{"formula": "Nb2Ni3RhAl6", "sg": "I4mm", "case": "pressurized to 5 GPa", "xc": "DFT (r2SCAN)", "dilatation ΔV/V [%]": -2.727}
{"formula": "Ba2CoAuN", "sg": "P4/mmm", "case": "pressurized to 1.5 GPa", "xc": "DFT (r2SCAN)", "dilatation ΔV/V [%]": -2.233}
{"formula": "Zr3S2Se4", "sg": "R3", "case": "pressurized to 1 GPa", "xc": "r²SCAN+D3(BJ)", "dilatation ΔV/V [%]": -2.951}
{"formula": "ScInW2O8", "sg": "P-3m1", "case": "pressurized to 2 GPa", "xc": "DFT (r2SCAN)", "dilatation ΔV/V [%]": -4.860}
{"formula": "4H-carborundum", "case": "pressurized to 5 GPa", "xc": "DFT (r2SCAN)", "dilatation ΔV/V [%]": -2.088}
{"formula": "ZnAlBO4", "sg": "I-4", "case": "at 12 GPa", "xc": "DFT (r2SCAN)", "dilatation ΔV/V [%]": -6.503}
{"formula": "ordered Cd0.25Zn0.75S", "sg": "R3m", "case": "pressurized to 1.5 GPa", "xc": "DFT (r2SCAN)", "dilatation ΔV/V [%]": -1.976}
{"formula": "ordered LaRuSi0.75Ge0.25", "sg": "I4mm", "case": "pressurized to 1.5 GPa", "xc": "DFT (r2SCAN)", "dilatation ΔV/V [%]": -2.250}
{"formula": "WC-type niobium mononitride", "case": "pressurized to 7.5 GPa", "xc": "DFT (r2SCAN)", "dilatation ΔV/V [%]": -2.152}
{"formula": "stannite Cu2CdGeTe4", "case": "pressurized to 0.5 GPa", "xc": "DFT (r2SCAN)", "dilatation ΔV/V [%]": -0.944}
{"formula": "lanthanum oxide bromide (LaOBr)", "sg": "P4/nmm", "case": "pressurized to 1 GPa", "xc": "DFT (r2SCAN)", "dilatation ΔV/V [%]": -2.647}
{"formula": "GaBNP", "sg": "P3m1", "case": "pressurized to 2 GPa", "xc": "DFT (r2SCAN)", "dilatation ΔV/V [%]": -1.135}
{"formula": "Hf2ZrS3Se3", "sg": "P3m1", "case": "pressurized to 2 GPa", "xc": "HSE06+D3", "dilatation ΔV/V [%]": -6.782}
{"formula": "ordered GaTe0.5S0.5", "sg": "R3m", "case": "pressurized to 2 GPa", "xc": "r²SCAN+D3(BJ)", "dilatation ΔV/V [%]": -5.504}
{"formula": "MgVGe", "sg": "P4/nmm", "case": "pressurized to 6 GPa", "xc": "DFT (r2SCAN)", "dilatation ΔV/V [%]": -5.306}
{"formula": "arsenic(III) selenide (As2Se3)", "sg": "P-3m1", "case": "pressurized to 4 GPa", "xc": "HSE06+D3", "dilatation ΔV/V [%]": -8.497}
{"formula": "germanium(IV) fluoride (GeF4)", "sg": "I-43m", "case": "pressurized to 6 GPa", "xc": "HSE06+D3", "remark": "doubtful: two programs disagree under rVV10", "dilatation ΔV/V [%]": -24.18}
{"formula": "Al6PAs5", "sg": "P-4m2", "case": "pressurized to 1 GPa", "xc": "DFT (r2SCAN)", "dilatation ΔV/V [%]": -1.229}
{"formula": "InGa2P2As", "sg": "I-4m2", "case": "pressurized to 1 GPa", "xc": "DFT (r2SCAN)", "dilatation ΔV/V [%]": -1.251}
{"formula": "molybdenum mononitride (MoN)", "sg": "P6_3/mmc", "case": "pressurized to 3 GPa", "xc": "DFT (r2SCAN)", "dilatation ΔV/V [%]": -0.795}
{"formula": "ScAgCr2O8", "sg": "I-4m2", "case": "pressurized to 7.5 GPa", "xc": "hybrid DFT (HSE06)", "dilatation ΔV/V [%]": -6.227}
{"formula": "Al3PSb2", "sg": "P3m1", "case": "pressurized to 3 GPa", "xc": "DFT (PBEsol)", "dilatation ΔV/V [%]": -4.380}
{"formula": "Sr2AlO3H", "sg": "I4mm", "case": "at 6 GPa", "xc": "DFT (r2SCAN)", "dilatation ΔV/V [%]": -5.047}
{"formula": "copper chromium diselenide (CuCrSe2)", "sg": "R3m", "case": "pressurized to 10 GPa", "xc": "DFT (r2SCAN)", "dilatation ΔV/V [%]": -9.277}
{"formula": "2H-ScCuO2", "sg": "P63/mmc", "case": "at 7.5 GPa", "xc": "DFT (r2SCAN)", "dilatation ΔV/V [%]": -4.689}
{"formula": "NaSc2BiO6", "sg": "R3", "case": "at 4 GPa", "xc": "hybrid DFT (HSE06)", "dilatation ΔV/V [%]": -2.923}
{"formula": "NaTaN2", "sg": "R-3m", "case": "at 5 GPa", "xc": "DFT (r2SCAN)", "dilatation ΔV/V [%]": -3.305}
{"formula": "ordered Cs0.5Rb0.5BrF", "sg": "I4mm", "case": "pressurized to 3 GPa", "xc": "DFT (r2SCAN)", "dilatation ΔV/V [%]": -10.46}
{"formula": "Mg6SO3Se2", "sg": "P1", "case": "pressurized to 3 GPa", "xc": "DFT (r2SCAN)", "dilatation ΔV/V [%]": -10.95}
{"formula": "Si2C3", "sg": "I-4m2", "case": "at 5 GPa", "xc": "DFT (r2SCAN)", "dilatation ΔV/V [%]": -1.951}
{"formula": "HfZr2S2Se4", "sg": "P3m1", "case": "at 3 GPa", "xc": "r²SCAN+D3(BJ)", "dilatation ΔV/V [%]": -7.030}
{"formula": "SnSi2", "sg": "I-4m2", "case": "pressurized to 2 GPa", "xc": "DFT (r2SCAN)", "dilatation ΔV/V [%]": -2.550}